| formula | case | functional | remark | mean length of the stretching bonds [Å] |
|---|---|---|---|---|
| amorphous SiO2 with 4.1 OH/nm² | band of the C-C stretch of CH bonded to two C and Hf (the higher in wavenumber of 2 such; 2 modes per cell) at the reacting site before the step O-H* + O-Hf(C5H5)(NMe2)2* → (O)2Hf(C5H5)(NMe2)* + HNMe2 (earlier: HfCp(NMe2)3 binds at O-H and loses NMe2 as HNMe2), 1.5 nm² surface cell | rev-vdW-DF2 | one small patch, and a learned potential made the glass | 1.421 |
| (0001) surface of β-Si3N4 bearing 6.0 NH2 and 6.0 NH per square nanometer | band of the symmetric N-H stretch of weakly hydrogen-bonded NH2 bonded to Si (4 modes per cell) at the reacting site before the step N-H* + SiMe3(NMe2) → N-SiMe2(NMe2)* + CH4, 1.5 nm² surface cell | rev-vdW-DF2 | - | 1.021 |
| bare silicon (001) surface with a 2×1 reconstruction | band of the antisymmetric Si-Cl stretch of Cl bonded to Si (one mode per cell) at the reacting site after the step SiCl2(g) → SiCl2* (at the two atoms of one dimer (bare Si and bare Si)), 2.4 nm² surface cell | PBEsol | the product may have lower forms | 2.056 |